Computed values

We ran rev-vdW-DF2 on an ordered monolayer of the carboxylic acid C7H5F9O2 (R-COOH → RCOO* + ½ H2, R = 1H,1H,2H,2H-perfluorohexyl) on pristine Ag(111) (Γ = 2.78 molecules nm⁻², 1/cell) (remark: not checked against measurements) and found that its monolayer formation energy per molecule from the uncoated substrate and the vapor (negative values favorable) is -0.61 eV, its area-normalized reaction energy with respect to the uncoated substrate and the vapor (negative values favorable) is -1.7 eV/nm² and its work function Φ of the uncoated substrate is 4.77 eV.